First-principles data

We ran DFT (LDA) on cubic Hf6GeSi [Pm-3, cubic] and found that its E_f is -0.3 eV atom⁻¹.
We ran hybrid DFT (HSE06) on rhombohedral Al3InBSb5 [R3m, rhombohedral] (remark: doubtful: it includes the strain energy of another functional's geometry) and found that its E_f is 0.0 eV atom⁻¹.
When SrMgPd2Cd [I-4m2] is calculated with DFT (r2SCAN), the E_f is -0.6 eV atom⁻¹.
We ran SG4 on tetragonal AuCsF4 [P4/mmm, tetragonal] and found that its E_f is -1.6 eV atom⁻¹.
When monoclinic GaMn16Ge [C2/m, monoclinic] is calculated with r²SCAN+rVV10 (remark: doubtful: it includes the strain energy of another functional's geometry), the E_f is 0.4 eV atom⁻¹.
We ran hybrid DFT (HSE06) on orthorhombic InNiRhMn [Pmmm, orthorhombic] (remark: doubtful: it includes the strain energy of another functional's geometry) and found that its E_f is -0.5 eV atom⁻¹.
When α-Mg2C3 is calculated with RPA@r²SCAN, the E_f is 0.0 eV atom⁻¹. In the lab, Mg2C3 (Pnnm) shows a formation enthalpy of 79.5 kJ/mol (298 K).
When orthorhombic Al6Cr6Mn [Immm, orthorhombic] is calculated with PET-OMat-S (machine-learned potential), the E_f is 0.1 eV atom⁻¹.
When Hf2Ni4ZnGa [P-3m1] is calculated with hybrid DFT (HSE06) (remark: doubtful: it includes the strain energy of another functional's geometry), the E_f is -0.5 eV atom⁻¹.
When monoclinic Pt2ZrSSe5 [Cm, monoclinic] is calculated with rev-vdW-DF2, the E_f is -0.7 eV atom⁻¹.
When monoclinic Rb2SnPbAsBi [Cm, monoclinic] is calculated with DFT-PBEsol, the E_f is -0.3 eV atom⁻¹.
We ran DFT (r2SCAN) on cubic LiS [Fm-3m, cubic] and found that its E_f is -0.6 eV atom⁻¹.